Calculated properties

rhombohedral In3SnO6 (R-3)
functional: DFT-r2SCAN
width of the transparency window above the lowest plasmon: 3.11 eV
energy width of the hyperbolic regime: 0.00 eV
chroma √(a*² + b*²): 27
lightness index L*: 13
CIELAB red–green component: 16
yellowness (b*): -21

LaCuPO (P4/nmm)
functional: r2SCAN+rVV10
width of the transparency window above the lowest plasmon: 0.43 eV
energy width of the hyperbolic regime: 1.09 eV
chroma √(a*² + b*²): 5
lightness index L*: 59
CIELAB red–green component: -4
yellowness (b*): 4

trigonal Pd2PtAl6 (P-3m1)
functional: DFT-r2SCAN
width of the transparency window above the lowest plasmon: 0.00 eV
energy width of the hyperbolic regime: 0.00 eV
chroma √(a*² + b*²): 27
lightness index L*: 94
CIELAB red–green component: -8
yellowness (b*): 25

rhombohedral NaSc3S4 (R-3m)
functional: r2SCAN+rVV10
width of the transparency window above the lowest plasmon: 0.82 eV
energy width of the hyperbolic regime: 0.43 eV
chroma √(a*² + b*²): 31
lightness index L*: 35
CIELAB red–green component: 26
yellowness (b*): -16

tetragonal CaY3O2N2 (P4/mmm)
functional: DFT-r2SCAN
width of the transparency window above the lowest plasmon: 1.00 eV
energy width of the hyperbolic regime: 0.00 eV
chroma √(a*² + b*²): 49
lightness index L*: 32
CIELAB red–green component: 49
yellowness (b*): -8

Na4Li8Sn3Bi (Pm-3m)
functional: DFT-r2SCAN
width of the transparency window above the lowest plasmon: 0.72 eV
energy width of the hyperbolic regime: 0.00 eV
chroma √(a*² + b*²): 29
lightness index L*: 47
CIELAB red–green component: -4
yellowness (b*): -29

rhombohedral Ca9Pd (R-3)
functional: DFT-r2SCAN
width of the transparency window above the lowest plasmon: 0.00 eV
energy width of the hyperbolic regime: 0.00 eV
chroma √(a*² + b*²): 9
lightness index L*: 90
CIELAB red–green component: -2
yellowness (b*): 8

tetragonal KZn2O2 (I4/mmm)
functional: DFT-r2SCAN
width of the transparency window above the lowest plasmon: 2.52 eV
energy width of the hyperbolic regime: 1.31 eV
chroma √(a*² + b*²): 53
lightness index L*: 43
CIELAB red–green component: 39
yellowness (b*): 36

Ca2TiTa2N5 (R3m)
functional: DFT-r2SCAN
width of the transparency window above the lowest plasmon: 0.00 eV
energy width of the hyperbolic regime: 0.17 eV
chroma √(a*² + b*²): 34
lightness index L*: 68
CIELAB red–green component: 7
yellowness (b*): 34

orthorhombic CsLaCuTe3 (Cmcm)
functional: DFT-r2SCAN
width of the transparency window above the lowest plasmon: 0.00 eV
energy width of the hyperbolic regime: 0.29 eV
chroma √(a*² + b*²): 15
lightness index L*: 51
CIELAB red–green component: -1
yellowness (b*): -15

rhombohedral Ca2ZrN2 (R-3m)
functional: r2SCAN+rVV10
width of the transparency window above the lowest plasmon: 0.00 eV
energy width of the hyperbolic regime: 0.81 eV
chroma √(a*² + b*²): 23
lightness index L*: 57
CIELAB red–green component: 22
yellowness (b*): 4

tetragonal K4Ba3Bi7O21 (P4/mmm)
functional: r2SCAN+rVV10
width of the transparency window above the lowest plasmon: 0.34 eV
energy width of the hyperbolic regime: 0.00 eV
chroma √(a*² + b*²): 6
lightness index L*: 39
CIELAB red–green component: -4
yellowness (b*): -4

rhombohedral K3C4S (R-3m)
functional: r2SCAN+rVV10
width of the transparency window above the lowest plasmon: 1.45 eV
energy width of the hyperbolic regime: 0.88 eV
chroma √(a*² + b*²): 19
lightness index L*: 28
CIELAB red–green component: 10
yellowness (b*): -15

Nd7ThB48 (P4/mmm)
functional: DFT-r2SCAN
width of the transparency window above the lowest plasmon: 0.00 eV
energy width of the hyperbolic regime: 0.00 eV
chroma √(a*² + b*²): 25
lightness index L*: 45
CIELAB red–green component: 13
yellowness (b*): -21

Mg4Cu4Sn3Ge (P-43m)
functional: DFT-r2SCAN
width of the transparency window above the lowest plasmon: 0.00 eV
energy width of the hyperbolic regime: 0.00 eV
chroma √(a*² + b*²): 46
lightness index L*: 55
CIELAB red–green component: 36
yellowness (b*): -29

triclinic Be12GeB6 (P1)
functional: DFT-r2SCAN
width of the transparency window above the lowest plasmon: 0.00 eV
energy width of the hyperbolic regime: 0.00 eV
chroma √(a*² + b*²): 54
lightness index L*: 55
CIELAB red–green component: 53
yellowness (b*): 11

rhombohedral Tb12P3Se10 (R-3m)
functional: DFT-r2SCAN
width of the transparency window above the lowest plasmon: 0.00 eV
energy width of the hyperbolic regime: 0.00 eV
chroma √(a*² + b*²): 20
lightness index L*: 44
CIELAB red–green component: 15
yellowness (b*): -13

monoclinic In2SnTa2O6 (C2/m)
functional: r2SCAN+rVV10
width of the transparency window above the lowest plasmon: 0.58 eV
energy width of the hyperbolic regime: 3.28 eV
chroma √(a*² + b*²): 5
lightness index L*: 83
CIELAB red–green component: -1
yellowness (b*): 5

monoclinic CaHf3S6 (C2/m)
functional: r2SCAN+rVV10
width of the transparency window above the lowest plasmon: 0.98 eV
energy width of the hyperbolic regime: 0.97 eV
chroma √(a*² + b*²): 23
lightness index L*: 46
CIELAB red–green component: 1
yellowness (b*): -23

tetragonal LiPo4Te3 (P4/nmm)
functional: DFT-r2SCAN
width of the transparency window above the lowest plasmon: 0.47 eV
energy width of the hyperbolic regime: 1.02 eV
chroma √(a*² + b*²): 2
lightness index L*: 96
CIELAB red–green component: -1
yellowness (b*): 2

Ca2NiCuH6 (Fm-3m)
functional: DFT-r2SCAN
width of the transparency window above the lowest plasmon: 0.14 eV
energy width of the hyperbolic regime: 0.00 eV
chroma √(a*² + b*²): 5
lightness index L*: 69
CIELAB red–green component: -4
yellowness (b*): 3

tetragonal Na2Li4GeSbS2 (I-4m2)
functional: DFT-r2SCAN
width of the transparency window above the lowest plasmon: 0.00 eV
energy width of the hyperbolic regime: 2.51 eV
chroma √(a*² + b*²): 14
lightness index L*: 78
CIELAB red–green component: -1
yellowness (b*): 14

trigonal Li15Mg9Pd11AgSn12 (P3m1)
functional: r2SCAN+rVV10
width of the transparency window above the lowest plasmon: 0.15 eV
energy width of the hyperbolic regime: 0.00 eV
chroma √(a*² + b*²): 61
lightness index L*: 56
CIELAB red–green component: 60
yellowness (b*): -12

monoclinic SrAg6Al4Ge2O12 (C2/m)
functional: DFT-r2SCAN
width of the transparency window above the lowest plasmon: 1.56 eV
energy width of the hyperbolic regime: 1.83 eV
chroma √(a*² + b*²): 55
lightness index L*: 56
CIELAB red–green component: 44
yellowness (b*): 33

tetragonal Ca5Y3Cu8O16 (P4/mmm)
functional: DFT-r2SCAN
width of the transparency window above the lowest plasmon: 0.17 eV
energy width of the hyperbolic regime: 1.54 eV
chroma √(a*² + b*²): 5
lightness index L*: 42
CIELAB red–green component: 3
yellowness (b*): -4

C11b WSi2
functional: DFT-r2SCAN
width of the transparency window above the lowest plasmon: 0.47 eV
energy width of the hyperbolic regime: 0.00 eV
chroma √(a*² + b*²): 6
lightness index L*: 74
CIELAB red–green component: 0.00
yellowness (b*): -6

rhombohedral Cu2SCl (R3m)
functional: DFT-r2SCAN
width of the transparency window above the lowest plasmon: 0.30 eV
energy width of the hyperbolic regime: 0.20 eV
chroma √(a*² + b*²): 36
lightness index L*: 38
CIELAB red–green component: 31
yellowness (b*): 17

Li3Y13O10N6 (R-3m)
functional: DFT-r2SCAN
width of the transparency window above the lowest plasmon: 1.49 eV
energy width of the hyperbolic regime: 0.66 eV
chroma √(a*² + b*²): 52
lightness index L*: 46
CIELAB red–green component: 45
yellowness (b*): 26

trigonal CuZnS2 (P3m1)
functional: DFT-r2SCAN
width of the transparency window above the lowest plasmon: 0.15 eV
energy width of the hyperbolic regime: 0.05 eV
chroma √(a*² + b*²): 20
lightness index L*: 30
CIELAB red–green component: 18
yellowness (b*): -9

cubic LiTiO2 (Fd-3m)
functional: DFT-r2SCAN
width of the transparency window above the lowest plasmon: 2.22 eV
chroma √(a*² + b*²): 65
lightness index L*: 45
CIELAB red–green component: 56
yellowness (b*): 32
lowest principal plasma energy: 1.05 eV

Sn4O7F (Imm2)
functional: DFT-r2SCAN
width of the transparency window above the lowest plasmon: 3.38 eV
energy width of the hyperbolic regime: 0.05 eV
chroma √(a*² + b*²): 19
lightness index L*: 15
CIELAB red–green component: 7
yellowness (b*): -18

orthorhombic W3O8 (Pbam)
functional: DFT-r2SCAN
width of the transparency window above the lowest plasmon: 1.28 eV
energy width of the hyperbolic regime: 0.34 eV
chroma √(a*² + b*²): 58
lightness index L*: 75
CIELAB red–green component: -5
yellowness (b*): 57